Simulation summary

1. amorphous InGaZnO4 (cooled at 3 K/ps), nearest metal to an H on metal at interstitial H (charge -1): LAK on r²SCAN geometries (remark: such values missed their lab check; a learned potential made the glass; some sites include a lasting rearrangement of the glass; most sites probably have a lower form) absolute ⁷¹Ga C_Q (mean of 6 sites where that metal is Ga) 14.5 MHz, absolute ⁷¹Ga C_Q (lowest of 6 sites where that metal is Ga) 7.0 MHz, maximum absolute ⁷¹Ga quadrupolar coupling constant C_Q among 6 sites where that atom is Ga 27.2 MHz, 1σ variability of the ⁷¹Ga QCC magnitude (C_Q) among 6 Ga sites 7.8 MHz
2. gaseous Zr(NH2)(NMe2), name: amido(dimethylamido)zirconium: ωB97X-D3(BJ) (remark: a ground state's spin is unsure) zero-point vibrational energy 2.884 eV
3. non-crystalline SiO2 carrying 4.1 OH per nm² of surface, C atom (in a molecule with no bond to the surface; bonded to O and Co; one of 6 alike) of intact adsorbed dicobalt hexacarbonyl tert-butylacetylene, coverage 0.69 × 10¹⁴ cm⁻²: PBEsol ΔSCF on r²SCAN+rVV10 geometries (remark: its lab check passed, but had no case like this; one small patch, and a learned potential made the glass; the surface is metastable, as it has a lower form; less sure, as electrons probably drifted into a level that the hole pulls down) EB(C 1s) (adsorbate-free surface E_vac = 0, calibrated to one experimental line) 292.65 eV
4. Si(100) 2×1 with both atoms of every dimer bearing one Cl, etch step (*Ge)2(*GeCl)SiCl → the surface without it + SiCl2(g) (SiCl2 leaving, with its neighbour's Cl; Ge in place of three of the site's Si neighbours), cell area 1.18 nm²: RPBE//r²SCAN+rVV10 (remark: r2SCAN+rVV10 missed its lab check on barriers; for the first to leave a perfect terrace) reaction barrier 3.42 eV, reverse activation barrier relative to the adsorbed products 0.40 eV, overall barrier including desorption (largest rise from any state to a later one) 3.42 eV
5. clean TiN (100) facet, reaction [C2H3O2]* + Ru(tmm)(CO)3 → [C2H3O2]Ru(tmm)(CO)2* + CO (Ru(tmm)(CO)3 = tricarbonyl(trimethylenemethane)ruthenium) at a full inhibitor layer of acetic acid (bound by AcOH → C2H3O2* + ½ H2; 5.6 per nm²), 1.78 nm² periodic slab, gas held at 10 Pa: transition-state theory on rev-vdW-DF2//r²SCAN+rVV10 (remark: not checked against measurements; from a constrained structure, not a true saddle; the final products' energy is unknown; with estimated vibrations) log10(net TOF / s⁻¹) at 150 °C, without competing reactions -49.5, log10(net TOF / s⁻¹) at 250 °C, without competing reactions -40.5, log10(net TOF / s⁻¹) at 350 °C, without competing reactions -34.3
6. Ru(0001) (clean surface), reaction PhPO3H2 → C6H6O3P* + H* (by O-H scission; PhPO3H2 = phenylphosphonic acid), supercell area of 1.01 nm²: r²SCAN+rVV10 (remark: not checked against measurements) ΔE, separated reactants → adsorbed products -5.06 eV
7. CH3CH2CH2CH3(ads) on Rh(111): rev-vdW-DF2 (remark: this method missed its lab check) adsorption energy (negative values indicate binding) -0.56 eV, ΔE_form (ref. CH4(g) and H2(g)) 1.39 eV
8. bare (001)-oriented monoclinic WO3 surface, ordered monolayer of the alcohol C4H10O (R-OH → RO* + H*, R = butyl, H* on a surface anion), molecules packed at 3.69 per nm², 2 to a cell: rev-vdW-DF2 (remark: this kind of calculation missed its lab check; such tilts were far too large; protons moved, so the layer isn't quite the equation's product) average cant angle of the tails, measured from the surface normal 47 degrees
9. Al2O3 (R-3c), corundum phase: r²SCAN Bader charge of O (on the site beside 4 Al) -1.68 e, Bader charge of Al (on the site beside 6 O) 2.52 e
10. gas-phase protolysis Ru(C2H5)Cp(CO)2 + N2H4 → Ru(NH2NH)Cp(CO)2 + C2H6: transition-state theory with Eckart tunneling on PBE0-D3(BJ)//ωB97X-D3(BJ) (remark: the same calculation in ωB97M-V missed its lab check on rates) base-10 logarithm of the limiting high-pressure rate constant k∞ in cm³ molecule⁻¹ s⁻¹ at 100 °C -43.2, base-10 logarithm of the limiting high-pressure rate constant k∞ in cm³ molecule⁻¹ s⁻¹ at 200 °C -37.4, base-10 logarithm of the limiting high-pressure rate constant k∞ in cm³ molecule⁻¹ s⁻¹ at 300 °C -33.5, base-10 logarithm of the limiting high-pressure rate constant k∞ in cm³ molecule⁻¹ s⁻¹ at 400 °C -30.7
11. EtOH adsorbed on Ir(111), with a quarter layer of O in fcc hollows (2×2), molecular adsorption, coverage 0.98 nm⁻²: r²SCAN+rVV10 E_def,surf 0.08 eV, deformation energy of the adsorbate 0.06 eV, interaction energy of the strained adsorbate and surface in the distortion/interaction analysis -1.29 eV, nonlocal dispersion contribution to the adsorption energy -0.37 eV
12. amorphous In-Ga-O with In:Ga = 3:1, Ga atom (bonded to 4 O; 3.30 Å from the defect) at interstitial H (charge -1; as a hydroxyl; nearest metals In at 2.7 Å, In at 2.7 Å, In at 2.7 Å, Ga at 2.8 Å and In at 3.2 Å): HSE06 on r²SCAN geometries (remark: such values missed their lab check; a learned potential made the glass; metals trap two of the electrons, and in HSE06 such forms are almost never as stable as charge +1; includes a lasting rearrangement of the glass) NQCC C_Q for Ga-71 16.2 MHz
13. an O vacancy holding one H in amorphous In-Ga-Zn oxide (In:Ga:Zn = 1:3:6): HSE06 (remark: a learned potential made the glass; not checked against measurements) standard deviation over sites of the lowest single-hop barrier, charge +1, from H on metal to a hydroxyl 0.32 eV, standard deviation over sites of the lowest single-hop migration barrier for H moving between metal atoms, charge state +1 0.57 eV
14. amorphous In-Ga-O with In:Ga = 1:2, O atom (bonded to 2 In and 2 Ga; 2.74 Å from the defect) at interstitial H (charge -1; as a hydroxyl; nearest metals Ga at 2.5 Å, In at 2.6 Å, Ga at 2.6 Å, In at 2.8 Å and Ga at 2.9 Å): LAK on r²SCAN geometries (remark: such values missed their lab check; a learned potential made the glass; metals trap two of the electrons, and in HSE06 such forms are almost never as stable as charge +1; includes a lasting rearrangement of the glass) nuclear quadrupole coupling constant C_Q of ¹⁷O 3.18 MHz
15. the aqueous cleavage of the Si-N bond of Si(NH2)3-NHBH2 (a cluster model of SiBN) by HF, 3 further explicit waters, etchant at 1 mol/L, associative path: DLPNO-CCSD(T)/CBS//B3LYP-D4 plus ωB97M-V/SMD solvation (remark: this method missed its lab check) free energy of the product complex with respect to the isolated reactants at 25 °C -89.8 kJ mol⁻¹
16. the gas-phase ion-pair formation e⁻ + RhFCl → RhCl⁺ + F⁻ + e⁻: ωB97M-V//ωB97X-D3(BJ) (remark: not checked against measurements) thermodynamic energy threshold E_thr at 0 K 9.61 eV